Computed values

Within DFT (PBEsol), TiNbCu4 (space group F-43m, no. 216) is found to have a spin polarisation in the vicinity of the Fermi level of 7.42 %. Within DFT (PBEsol), inverse spinel triiron tetraoxide (biaxially strained by +0.8% in the (001) plane) (remark: doubtful: the average over energy may be far from the value at the Fermi level itself, and can even change the other way) is found to have a spin polarisation in the vicinity of the Fermi level of -74.76 %. Within DFT (PBE), Zn2MnSi (space group Fm-3m) (at 12 GPa) is found to have a spin polarisation in the vicinity of the Fermi level of -38.64 % and a largest on-site spin moment of 3.117 μB. CuIn2SnO6 (space group P-6m2, no. 187) was studied in r2SCAN meta-GGA (remark: doubtful), where its spin polarisation in the vicinity of the Fermi level equals -43.31 %. LiMg2Mn3O8 (space group R3m, no. 160) (biaxially strained by -2.4% in the (0001) plane) was studied in DFT (PBEsol) (remark: doubtful: the average over energy may be far from the value at the Fermi level itself, and can even change the other way), where its spin polarisation in the vicinity of the Fermi level equals -95.64 %. VSiCSn (space group Pmm2) was studied in DFT (PBE) (remark: not the ground state), where its spin polarisation in the vicinity of the Fermi level equals 3.52 % and its largest on-site spin moment equals 1.359 μB. MoCo2 (space group Fd-3m, no. 227) was studied in DFT (PBE) (remark: doubtful), where its spin polarisation in the vicinity of the Fermi level equals -38.85 % and its largest on-site spin moment equals 0.864 μB. Within DFT (PBE), Fe7Ni (space group Im-3m, no. 229) is found to have a spin polarisation in the vicinity of the Fermi level of -23.41 % and a largest on-site spin moment of 2.529 μB. Fe5Co4Pt (space group P4/mmm, no. 123) was studied in DFT (PBE), where its spin polarisation in the vicinity of the Fermi level equals -56.84 % and its largest on-site spin moment equals 2.872 μB. Pt4GeV (space group P-6m2, no. 187) (biaxially strained by -1.2% in the (0001) plane) was studied in r2SCAN meta-GGA, where its spin polarisation in the vicinity of the Fermi level equals 51.74 %, its largest on-site spin moment equals 1.583 μB, its strain energy per atom equals 5.821 meV per atom and its ⟨σ∥⟩ (tension positive) equals -4.991 GPa. Within DFT (PBEsol), Ba2Fe2OS2F2 (space group I4/mmm) (remark: doubtful) is found to have a spin polarisation in the vicinity of the Fermi level of -41.70 %. Within DFT (PBEsol), Ba2SrIrO6 (space group Fm-3m, no. 225) (remark: not the ground state) is found to have a spin polarisation in the vicinity of the Fermi level of 28.01 % and a largest on-site spin moment of 1.369 μB. Within DFT (PBE), HfVTi2O8 (space group Cmm2, no. 35) (biaxially strained by +1% in the (100) plane) (remark: doubtful) is found to have a spin polarisation in the vicinity of the Fermi level of 92.61 %. Within rev-vdW-DF2, NiSiBr6 (space group P4/mmm, no. 123) (remark: doubtful) is found to have a spin polarisation in the vicinity of the Fermi level of -14.52 % and a largest on-site spin moment of 0.255 μB. Within DFT (PBE), AgCuCoAl (space group F-43m, no. 216) (P = 10 GPa) (remark: doubtful) is found to have a spin polarisation in the vicinity of the Fermi level of 2.81 % and a largest on-site spin moment of 0.363 μB. Within DFT (PBEsol), ordered MnP0.5As0.5 (space group Pmn2_1, no. 31) (biaxially strained by -3% in the (001) plane) is found to have a spin polarisation in the vicinity of the Fermi level of -44.09 %, a largest on-site spin moment of 1.400 μB and a ⟨σ∥⟩ (tension positive) of -10.37 GPa.